DFT results

1. Ba2PaAs3 (C2/m, No. 12): r2SCAN+rVV10 5p-projected electron count per Ba site in the occupied bands 6.0, centroid of the occupied Ba 5p PDOS (E_VBM = 0) -12.71 eV, 6d-projected electron count per Pa site in the occupied bands 2.9, 5f-projected electron count per Pa site in the occupied bands 1.6, centroid of the occupied Pa 5f PDOS (E_VBM = 0) -0.54 eV, 4s-projected electron count per As site in the occupied bands 1.6
2. Sr2SnSe4 (P2_1/c, No. 14): r2SCAN+rVV10 5s-projected electron count per Sn site in the occupied bands 1.2, centroid of the occupied Sn 5s PDOS (E_VBM = 0) -8.15 eV, 5p-projected electron count per Sn site in the occupied bands 2.2, 4p-projected electron count per Se site in the occupied bands 4.9, centroid of the occupied Se 4p PDOS (E_VBM = 0) -2.03 eV
3. Cr3TeO8 (P63mc): r2SCAN+U 3d-projected electron count per Cr site in the occupied bands 4.0, centroid of the occupied Cr 3d PDOS (E_VBM = 0) -2.59 eV, 5s-projected electron count per Te site in the occupied bands 0.7, centroid of the occupied Te 5s PDOS (E_VBM = 0) -10.57 eV, 5p-projected electron count per Te site in the occupied bands 1.3, centroid of the occupied Te 5p PDOS (E_VBM = 0) -6.55 eV
4. KTlMn2Cl6 (C2/c, No. 15): r2SCAN+U+rVV10 3p-projected electron count per K site in the occupied bands 6.0, centroid of the occupied K 3p PDOS (E_VBM = 0) -11.27 eV, 6s-projected electron count per Tl site in the occupied bands 2.0, centroid of the occupied Tl 6s PDOS (E_VBM = 0) -2.78 eV, 6p-projected electron count per Tl site in the occupied bands 0.7, 3d-projected electron count per Mn site in the occupied bands 5.2
5. Tl5Te3 (I4/mcm, No. 140): r2SCAN+rVV10 6s-projected electron count per Tl site in the occupied bands 1.7, occupied Tl 6s band centre relative to EF -5.02 eV, 6p-projected electron count per Tl site in the occupied bands 1.2, 5s-projected electron count per Te site in the occupied bands 1.7, occupied Te 5s band centre relative to EF -10.49 eV, 5p-projected electron count per Te site in the occupied bands 4.3
6. Mg5AgIn4 (P4/mmm, No. 123): DFT (r2SCAN) 4d-projected electron count per Ag site in the occupied bands 9.9, occupied Ag 4d band centre relative to EF -5.53 eV, 5s-projected electron count per In site in the occupied bands 1.4, occupied In 5s band centre relative to EF -5.42 eV, 5p-projected electron count per In site in the occupied bands 2.8, occupied In 5p band centre relative to EF -3.01 eV
7. Rh2Cm2O7 (Fd-3m): DFT (r2SCAN) 2p-projected electron count per O site in the occupied bands 4.8, occupied O 2p band centre relative to EF -3.77 eV
8. SrGdFe4C4 (P4/mmm): DFT (r2SCAN) 5d-projected electron count per Gd site in the occupied bands 2.1, 4f-projected electron count per Gd site in the occupied bands 7.1, occupied Gd 4f band centre relative to EF -5.27 eV, 3d-projected electron count per Fe site in the occupied bands 6.8, occupied Fe 3d band centre relative to EF -2.52 eV, 2p-projected electron count per C site in the occupied bands 3.4
9. AcThPt2 (R-3m): DFT (r2SCAN) 6d-projected electron count per Ac site in the occupied bands 2.1, occupied Ac 6d band centre relative to EF -3.03 eV, 5f-projected electron count per Ac site in the occupied bands 0.4, occupied Ac 5f band centre relative to EF -2.70 eV, 6d-projected electron count per Th site in the occupied bands 2.5, occupied Th 6d band centre relative to EF -3.40 eV
10. RbK2Au3As2 (R-3m, No. 166): r2SCAN+rVV10 4s-projected electron count per As site in the occupied bands 1.7, centroid of the occupied As 4s PDOS (E_VBM = 0) -10.27 eV, 4p-projected electron count per As site in the occupied bands 4.2, centroid of the occupied As 4p PDOS (E_VBM = 0) -2.09 eV
11. K2AgPbBr5 (Cmc2_1, No. 36): r2SCAN+rVV10 6p-projected electron count per Pb site in the occupied bands 1.4, 4p-projected electron count per Br site in the occupied bands 5.6, centroid of the occupied Br 4p PDOS (E_VBM = 0) -2.08 eV
12. Rb3K3SrI8 (R-3m, No. 166): r2SCAN+rVV10 4p-projected electron count per Rb site in the occupied bands 6.0, centroid of the occupied Rb 4p PDOS (E_VBM = 0) -9.41 eV, 3p-projected electron count per K site in the occupied bands 6.0, centroid of the occupied K 3p PDOS (E_VBM = 0) -12.24 eV, 5p-projected electron count per I site in the occupied bands 5.7, centroid of the occupied I 5p PDOS (E_VBM = 0) -0.57 eV
13. Y8NiTe4Se3 (R-3m, No. 166): r2SCAN+rVV10 5p-projected electron count per Te site in the occupied bands 4.6, occupied Te 5p band centre relative to EF -4.05 eV, 4p-projected electron count per Se site in the occupied bands 4.6, occupied Se 4p band centre relative to EF -5.01 eV
14. Sc2TiGaN (P4/mmm, No. 123): DFT (r2SCAN) 3d-projected electron count per Sc site in the occupied bands 1.8, occupied Sc 3d band centre relative to EF -2.40 eV, 3d-projected electron count per Ti site in the occupied bands 2.7, occupied Ti 3d band centre relative to EF -1.92 eV, 4s-projected electron count per Ga site in the occupied bands 1.2, occupied Ga 4s band centre relative to EF -6.83 eV
15. Hf5CrRu4 (Pmma): DFT (r2SCAN) 5d-projected electron count per Hf site in the occupied bands 2.9, occupied Hf 5d band centre relative to EF -2.80 eV, 3d-projected electron count per Cr site in the occupied bands 5.1, occupied Cr 3d band centre relative to EF -1.83 eV, 4d-projected electron count per Ru site in the occupied bands 7.4, occupied Ru 4d band centre relative to EF -2.82 eV
16. LaNi3Pd2 (P6/mmm, No. 191): DFT (r2SCAN) 4d-projected electron count per Pd site in the occupied bands 9.3, occupied Pd 4d band centre relative to EF -3.32 eV
17. C8H8Br2F2 (P2_1/c, No. 14): r2SCAN+rVV10 2p-projected electron count per F site in the occupied bands 5.3, centroid of the occupied F 2p PDOS (E_VBM = 0) -5.26 eV
18. Sr2Rh3IrSb4 (P-4m2): DFT (r2SCAN) 5p-projected electron count per Sb site in the occupied bands 3.5, occupied Sb 5p band centre relative to EF -3.87 eV
19. strontium zirconium oxide (R-3, No. 148): DFT (r2SCAN) 4d-projected electron count per Zr site in the occupied bands 1.8, centroid of the occupied Zr 4d PDOS (E_VBM = 0) -2.37 eV, 2p-projected electron count per O site in the occupied bands 5.1, centroid of the occupied O 2p PDOS (E_VBM = 0) -1.39 eV
20. Sc2PdGa9 (P4/mmm, No. 123): DFT (r2SCAN) 4p-projected electron count per Ga site in the occupied bands 2.0, occupied Ga 4p band centre relative to EF -4.19 eV
21. Ca3Pt2Ag (P4/mmm, No. 123): DFT (r2SCAN) 5d-projected electron count per Pt site in the occupied bands 9.5, occupied Pt 5d band centre relative to EF -2.83 eV, 4d-projected electron count per Ag site in the occupied bands 9.9, occupied Ag 4d band centre relative to EF -5.08 eV
22. NaCe4N5 (C2/m, No. 12): DFT (r2SCAN) 5d-projected electron count per Ce site in the occupied bands 1.6, occupied Ce 5d band centre relative to EF -3.06 eV, 4f-projected electron count per Ce site in the occupied bands 1.0, occupied Ce 4f band centre relative to EF -1.31 eV, 2p-projected electron count per N site in the occupied bands 3.9, occupied N 2p band centre relative to EF -2.74 eV
23. C8H12CdN6O4S2 (P21/c): r2SCAN+rVV10 2p-projected electron count per N site in the occupied bands 3.8, centroid of the occupied N 2p PDOS (E_VBM = 0) -4.58 eV, 1s-projected electron count per H site in the occupied bands 0.4, centroid of the occupied H 1s PDOS (E_VBM = 0) -7.75 eV, 3p-projected electron count per S site in the occupied bands 4.5, centroid of the occupied S 3p PDOS (E_VBM = 0) -1.45 eV
24. K2Pr4O2Cl9 (P2_1/m, No. 11): r2SCAN+rVV10 3p-projected electron count per K site in the occupied bands 5.9, centroid of the occupied K 3p PDOS (E_VBM = 0) -15.92 eV, 5d-projected electron count per Pr site in the occupied bands 1.4, centroid of the occupied Pr 5d PDOS (E_VBM = 0) -5.99 eV, 2p-projected electron count per O site in the occupied bands 4.8, centroid of the occupied O 2p PDOS (E_VBM = 0) -5.80 eV
25. Ca2Ir3PdGe4 (P-4m2, No. 115): DFT (r2SCAN) 4p-projected electron count per Ge site in the occupied bands 2.9, occupied Ge 4p band centre relative to EF -3.99 eV
26. Sr8Mg2In (Imm2, No. 44): DFT (r2SCAN) 5s-projected electron count per In site in the occupied bands 1.7, occupied In 5s band centre relative to EF -4.98 eV, 5p-projected electron count per In site in the occupied bands 3.9, occupied In 5p band centre relative to EF -0.88 eV
27. Ba2RhTaO6 (Fm-3m, No. 225): DFT (r2SCAN) 5p-projected electron count per Ba site in the occupied bands 5.9, centroid of the occupied Ba 5p PDOS (E_VBM = 0) -11.43 eV, 4d-projected electron count per Rh site in the occupied bands 7.3, centroid of the occupied Rh 4d PDOS (E_VBM = 0) -2.54 eV, 5d-projected electron count per Ta site in the occupied bands 2.5, centroid of the occupied Ta 5d PDOS (E_VBM = 0) -4.75 eV
28. Ti5NiSn2 (Pm, No. 6): DFT (r2SCAN) 3d-projected electron count per Ti site in the occupied bands 3.0, occupied Ti 3d band centre relative to EF -1.41 eV, 3d-projected electron count per Ni site in the occupied bands 8.9, occupied Ni 3d band centre relative to EF -1.99 eV, 5s-projected electron count per Sn site in the occupied bands 1.4, occupied Sn 5s band centre relative to EF -8.28 eV
29. Pd3AuSn2 (P-3m1, No. 164): DFT (r2SCAN) 4d-projected electron count per Pd site in the occupied bands 9.4, occupied Pd 4d band centre relative to EF -3.24 eV, 5d-projected electron count per Au site in the occupied bands 9.7, occupied Au 5d band centre relative to EF -4.62 eV, 5s-projected electron count per Sn site in the occupied bands 1.4, occupied Sn 5s band centre relative to EF -8.00 eV
30. CoTi3Te6 (R-3, No. 148): DFT (r2SCAN) 5p-projected electron count per Te site in the occupied bands 4.4, occupied Te 5p band centre relative to EF -3.29 eV
31. AgNi2AuO4 (P-6m2, No. 187): r2SCAN+U 2p-projected electron count per O site in the occupied bands 5.0, occupied O 2p band centre relative to EF -4.07 eV
32. TiCrB4 (Immm, No. 71): DFT (r2SCAN) 3d-projected electron count per Ti site in the occupied bands 2.9, occupied Ti 3d band centre relative to EF -3.62 eV, 3d-projected electron count per Cr site in the occupied bands 5.0, occupied Cr 3d band centre relative to EF -2.85 eV, 2p-projected electron count per B site in the occupied bands 2.6, occupied B 2p band centre relative to EF -5.71 eV